Computed values

r2SCAN + SOC gives hilgardite-3A (Ca2B5O9Cl·H2O) a valence spin splitting of 0.00 meV and a conduction spin splitting of 0.00 meV.
r2SCAN+rVV10 gives NaBaSbS3 (P21/c) an elastic constant (C46) of 2.8 GPa.
DFT (r2SCAN) gives RhIrZnSn (F-43m) an absorption of a small sphere in water (400 to 700 nm) of 16 μm²/μm³ and an absorption of a small sphere in water (700 to 1350 nm) of 7.3 μm²/μm³.
DFT (r2SCAN) gives the 193Ir Mössbauer spectrum of Ti2NiIrCu2Ga2 (P-4m2) an isomer shift against Ir metal (Ir) of 1.04 mm/s.
DFT (r2SCAN) predicts that MgPtCu2 (P4/mmm) has a shear modulus of 68.7 GPa, a Young's modulus of 178 GPa, a Poisson ratio of 0.30, a density of 10.6 g/cm³, a hydrostatic bulk modulus of 147 GPa and a universal anisotropy index of 0.70.
DFT (r2SCAN) gives CoRu3 (P-6m2) a permittivity at 633 nm (ε1) of -8.9 and a permittivity at 633 nm (ε2) of 57.
r2SCAN+U+rVV10 predicts that Cs2KCoCl6 (Immm) has a nearest neighbours (Co–Cl) of 2.36 Å, a nearest neighbours (K–Cl) of 2.93 Å and a nearest neighbours (Cs–Cl) of 3.73 Å.
DFT (r2SCAN) gives YMgAl4 (Immm) (remark: metallic, and in good metals electrons carry most of the heat) an electronic thermal conductivity by Wiedemann Franz at 300 K (PBEsol) of 47 W/(m K), a bulk over shear modulus of 1.24, a longitudinal sound speed of 6.79 km/s, a transverse sound speed of 4.23 km/s, a mean sound speed of 4.66 km/s, a Debye temperature of 512 K and a minimum lattice thermal conductivity of 1.2 W/(m K).
DFT (r2SCAN) predicts that V5GaC2 (Immm) has a mean Bader charge (V) of 0.94 e, a mean Bader charge (Ga) of -0.95 e and a mean Bader charge (C) of -1.88 e.
DFT (r2SCAN) gives ZnTcF6 (R-3) an electron effective mass of 6.60 m_e.
DFT (r2SCAN) gives Ca8Ir2Au (Cm) a nearest neighbours (Ca–Ir) of 2.86 Å and a nearest neighbours (Ca–Au) of 3.12 Å.
hybrid DFT (HSE06) predicts that Fr2ReCl6 (Fm-3m) has a calculated least direct gap of 3.09 eV.
r2SCAN+rVV10 gives C10H9F2N3O (P-1) an electrons per atom (filled shells, N 2p) of 3.2, a band centre from the valence band top (filled shells, N 2p) of -5.46 eV, an electrons per atom (filled shells, F 2p) of 5.2 and a band centre from the valence band top (filled shells, F 2p) of -6.23 eV.
r2SCAN+U+rVV10 gives Be2MnBr6 (Ibam) a hole mass (along a) of 2.0 m_e, a hole mass (along b) of 3.5 m_e and a hole mass (along c) of 6.0 m_e.
DFT (r2SCAN) predicts that Sc3Zr (Pmmn) has a magnetic moment of 0.3 μB/atom.
r2SCAN+rVV10 gives K3Sr2UTe6 (C2/m) a hole mass (at 7° from a) of 2.5 m_e, a hole mass (along b) of 4.0 m_e and a hole mass (at 7° from the normal to the ab plane) of 9.8 m_e.
r2SCAN + SOC predicts that RaTe2 (I4/mcm) has a valence spin splitting of 0.00 meV, a valence spin splitting coefficient α of 0.00 eV Å, a conduction spin splitting of 0.00 meV and a conduction spin splitting coefficient α of 0.00 eV Å.
DFT (r2SCAN) gives LaYPd5Si2 (P4/mmm) (remark: metallic, and in good metals electrons carry most of the heat) a bulk over shear modulus of 2.81, a longitudinal sound speed of 4.72 km/s, a transverse sound speed of 2.32 km/s, a mean sound speed of 2.60 km/s, a Debye temperature of 297 K and a minimum lattice thermal conductivity of 0.76 W/(m K).
DFT (r2SCAN) gives Sb-121 Moessbauer spectrometry of HfSbH (P-6m2) an isomer shift against InSb (Sb) of 1.68 mm/s, a quadrupole coupling (Sb) of -0.92 mm/s, a field gradient Vzz (Sb) of 2.10 ×10²¹ V/m² and a field gradient's asymmetry (Sb) of 0.00.
r2SCAN+U+rVV10 predicts that RbCo2RhCl8 (R-3) has a quadrupole coupling size (Co) of 12.4 MHz, a highest NQR line (Co) of 2.67 MHz, a field gradient Vzz (Rh) of -0.76 ×10²¹ V/m² and a field gradient's asymmetry (Rh) of 0.00.
r2SCAN+rVV10 gives Cs2TlCl3 (R-3c) an electron mass (in the ab plane) of 0.99 m_e and an electron mass (along c) of 0.79 m_e.
r2SCAN+rVV10 predicts that Rb2PdI2Cl2 (Pmm2) has an electron density of states mass of 1.2 m_e, an effective density of conduction states at 300 K of 3.2e+19 per cm³, a distance to the next conduction band of 4.06 eV, a hole mass of 2.2 m_e, a hole density of states mass of 3.6 m_e and an effective density of valence states at 300 K of 1.7e+20 per cm³.
r2SCAN+rVV10 shifted to the HSE06 gap gives CuSeO4·5H2O (P-1) a refractive index at 589 nm (at 17° from c) of 1.56, a refractive index at 589 nm (at 18° from a) of 1.56 and a refractive index at 589 nm (at 29° from b) of 1.57.
r2SCAN+rVV10 predicts that Sr8Sb5I (I-4) has a calculated band gap of 1.6 eV.